Within DFT-LDA, tetragonal MgScSi2 (P4/mmm, no. 123) (keeping the MgScGe2 lattice) is found to have a density of states within about 0.2 eV of the Fermi energy of 0.495 states/eV per atom.
Within HSE06 hybrid DFT, CsScBiH (P3m1) is found to have a computed lowest direct bandgap of 2.404 eV and a direction-averaged hole mass m_h (harmonic mean) of 1.827 m_0.
Within r2SCAN meta-GGA, Al6P3SbAs2 (Cm) (remark: doubtful) is found to have an electron effective mass of 0.32 m_0.
Within r2SCAN0, Li2TiN2 (P-3m1) (on the lattice of Li2HfN2) is found to have a computed band-gap energy of 3.01 eV.